Simulation summary

When the initial uptake of trimethylgallium with no inhibitor on pair of bare Mo(110) and, as its reference, amorphous HfO2 with 6.7 OH/nm² (under 10 Pa of precursor) is calculated with transition-state theory on rev-vdW-DF2//r2SCAN+rVV10 (no better than guessing on published processes) (remark: this method missed its lab check on sticking probabilities; first steps on ideal surfaces, not a film's selectivity; one patch of a glass that a learned potential made; this approach missed its lab check on selectivity; uptake on Mo(110) may be too high), the log10 of the ratio of the uptake rate on Mo(110) to that on HfO2 at 150 °C is 0.9, the log10 of the ratio of the uptake rate on Mo(110) to that on HfO2 at 250 °C is 1.8 and the log10 of the ratio of the uptake rate on Mo(110) to that on HfO2 at 350 °C is 2.4.